rhombohedral ordered Na0.5Li0.5NbO3 (R3, No. 146) | LDA | volume 11.0 Å³/atom
orthorhombic ordered AlP0.75Sb0.25 (Amm2, No. 38), neutral vacant phosphorus site (site 1 of 2), 32-atom cell | LAK (remark: doubtful) | net spin moment of the cell 0.905 μB
monoclinic ordered Ga0.5Al0.5N (Cm, No. 8), substitutional indium impurity at the aluminum site (site 1 of 3), 1 in 9 | PBE (remark: doubtful: it includes the strain energy of another functional's geometry) | substitution energy 3.27 eV
tetragonal AgNiIn (I4mm, No. 107), (100)-oriented surface, 9.4 Å film | PBEsol | mean distance to the nearest neighbour 2.552 Å | distance between the film's outermost nuclei 7.823 Å | shortest distance between two atoms 2.404 Å
orthorhombic Mg5ZnO6 (Cmmm, No. 65), substitutional copper impurity at the magnesium site (site 3 of 3), 1 in 20 | PBEsol | computed widest gap near the Fermi level 2.024 eV | computed gap between filled and empty levels 0.201 eV
hexagonal Sr4Pt3AuAs4 (P6_3/mmc, No. 194) | PBE | computed band gap 0.00 eV
B2 CoFe (Pm-3m), (110) surface, 8.0 Å film | PBE | density of states within about 0.2 eV of the Fermi level 0.680 states/eV per atom | spin polarisation near the Fermi level -53.83 % | largest spin moment on one atom 2.899 μB
orthorhombic ordered Sn0.5Ge0.5O2 (Cmmm, No. 65) | SevenNet-l3i5 (machine-learned potential) | energy of formation -1.58 eV/atom
monoclinic ordered NaCl0.6Br0.4 (C2/m, No. 12) | PBEsol (remark: without LO-TO splitting) | top optical phonon 188 cm-1
rhombohedral ordered Sn0.75Ge0.25Te (R3m, No. 160), neutral interstitial oxygen atom, 32-atom cell, from the pure elements | MACE-MPA-0 (machine-learned potential) | defect formation energy -1.34 eV
MnP-type PdSi (Pnma), (001) surface, 12.2 Å film | PBE (remark: doubtful: it includes the strain energy of another functional's geometry) | surface energy 1.53 J/m2
Ti2HfCN2 (Imm2), neutral N vacancy (site 2 of 2), 30-atom cell | r²SCAN | density of states within about 0.4 eV of the Fermi level 0.333 states/eV per atom
SrAuSi3 (I4mm), neutral N interstitial, under +0.75% of biaxial strain in the (001) plane (on the ordered crystal's own axes), 25-atom cell, from the pure elements | r2SCAN+D3(BJ) | defect formation energy -0.31 eV
tetragonal LuNaSSe (I4_1md, No. 109), (110)-oriented surface, 11.9 Å film | PBEsol | ionization energy 4.94 eV
PdPb2Sn2 (P2/c) | PBEsol (remark: doubtful: it includes the strain energy of another functional's geometry) | energy of formation -0.20 eV/atom
hexagonal ordered Ta0.5Nb0.5C (P-6m2, No. 187), substitutional oxygen impurity at the carbon site (next to 6 Ta), 1 in 16 | PBE | density of states within about 0.4 eV of the Fermi level 0.249 states/eV per atom